Computed values

ωB97M-V/SMD//B3LYP-D4 run on wet-chemical scission of the organosilicate low-k model compound SiF₃–CH₃ at its Si–C bond by F⁻ plus NH₄⁺ in aqueous medium, associative route in 1 M pre-associated etchant with 3 extra explicit solvent waters (remark: this method missed its lab check) finished: Gibbs energy barrier at 25 °C (largest rise from the reactants or any minimum reached first) = 127.7 kJ/mol, log10 of the Eyring rate per bond in s⁻¹ (25 °C, 1 mol/L of preassociated etchant) = -9.6
ωB97M-V/SMD//B3LYP-D4 run on Si–Br bond cleavage in SiH₃-Br by H2O in aqueous solution, associative mechanism, in pure water, 3 extra water molecules treated explicitly (remark: this method missed its lab check; rough, as its top isn't a saddle) finished: Gibbs energy barrier at 25 °C (largest rise from the reactants or any minimum reached first) = 21.3 kJ/mol, log10 of the Eyring rate per bond in s⁻¹ (25 °C, in pure water) = 9.1